Within DFT-r2SCAN, Ti2Ta2NbC5 [R3m] is found to have a V/N of 10.8 Å³ per atom.
Within r2SCAN+SOC, Sr4O3F2 [C2/m] is found to have a SOC-induced valence-band spin splitting of 0.00 meV, an α (VB spin splitting) of 0.00 eV Å, a CB spin splitting of 0.00 meV and a linear spin-splitting coefficient of the conduction band of 0.00 eV Å.
Within DFT-r2SCAN, CaIn2TiO6 [R3] is found to have a mean Bader basin volume V_Bader of Ca of 11.4 Å^3, a mean Bader basin volume V_Bader of In of 12.2 Å^3, a mean Bader basin volume V_Bader of Ti of 7.1 Å^3 and a mean Bader basin volume V_Bader of O of 13.6 Å^3.
Within DFT-r2SCAN, LiHgZn2F8 [Cmmm] is found to have a V/N of 12.5 Å³ per atom.
CaTi4O8 [P-1] was studied in r2SCAN+U, where its Pugh's ratio B/G equals 1.73, its speed of longitudinal sound waves equals 6.80 km s⁻¹, its transverse acoustic velocity equals 3.89 km s⁻¹, its Debye sound velocity v_D equals 4.32 km s⁻¹, its θ_D equals 543 K and its minimum lattice thermal conductivity equals 1.4 W m-1 K-1.
Ca3H5Cl [Cmcm] was studied in DFT-HSE06, where its computed energy gap equals 2.97 eV.
K4NpO5 [P-1] was studied in r2SCAN shifted to the HSE06 gap, where its refractive index at 589 nm for light polarized at 34° to a equals 1.76, its n at 589 nm along the indicatrix axis 29° from the crystallographic c axis equals 1.82 and its RI at 589 nm (vibration direction 43° from b) equals 1.82.
InAlCrF6 [C2] was studied in r2SCAN+SOC, where its MAE density equals 0.48 MJ/m³, its magnetocrystalline energy equals 0.43 meV per magnetic atom, its magnetocrystalline anisotropy field μ₀H_A equals 3.7 T, its hardness parameter κ equals 2.40, its theoretical maximum energy product equals 21 kJ/m³ and its spin-only saturation magnetization μ₀M_s equals 0.32 T.
BaSn5Te6 [C2/m] was studied in r2SCAN+rVV10, where its mean Bader basin volume V_Bader of Ba equals 28.0 Å^3, its mean Bader basin volume V_Bader of Sn equals 26.7 Å^3 and its mean Bader basin volume V_Bader of Te equals 40.7 Å^3.
Rh2CuAl4 [P4/mmm] was studied in DFT-r2SCAN, where its principal EFG component V_zz at the Cu site equals 0.30 ×10²¹ V/m², its EFG asymmetry (Cu) equals 0.00, its magnitude of C_Q(Cu) equals 1.61 MHz, its highest NQR transition frequency for Cu equals 0.807 MHz, its principal EFG component V_zz at the Al site equals 1.01 ×10²¹ V/m² and its EFG asymmetry (Al) equals 0.66.
In2GaF5 [C2/c] was studied in r2SCAN+rVV10, where its band gap pressure coefficient equals -212 meV/GPa, its computed slope of E_g versus the natural logarithm of volume equals 4.25 eV, its computed slope of the minimum direct gap vs. ln(V/V_0) equals 3.03 eV and its incompressibility K equals 20.0 GPa.
Within DFT-r2SCAN, CaZr4Ru5 [P4/mmm] is found to have a free-carrier plasma frequency of 4.69 eV, an rms band velocity at the Fermi level of 6.86 ×10⁵ m/s, a ρ·λ of 15.8 ×10⁻¹⁶ Ω m², a min. plasma freq. of 3.53 eV, a maximum Drude plasma frequency of 5.17 eV and a ρλ along the most favorable axis of 13.3 ×10⁻¹⁶ Ω m².
Within r2SCAN+SOC, SrGe3S4 [Pm] is found to have a r2SCAN band gap with spin-orbit coupling of 0.92 eV.
cobalt mononitride [F-43m] was studied in DFT-r2SCAN, where its Co-3d N(E_F) per eV per Co atom equals 0.63 and its N-2p N(E_F) per eV per N atom equals 0.26.
Within DFT-r2SCAN, W3Rh5 [Amm2] is found to have a free-carrier plasma frequency of 4.16 eV, an rms band velocity at the Fermi level of 3.51 ×10⁵ m/s, a ρ·λ of 11.2 ×10⁻¹⁶ Ω m², a min. plasma freq. of 3.79 eV, a maximum Drude plasma frequency of 4.36 eV and a ρλ along the most favorable axis of 10.8 ×10⁻¹⁶ Ω m².
CsTiAt3 [P63/mmc] was studied in r2SCAN+rVV10, where its computed direct gap E_g^dir equals 0.80 eV and its computed band-gap energy (incl. SOC) equals 0.74 eV.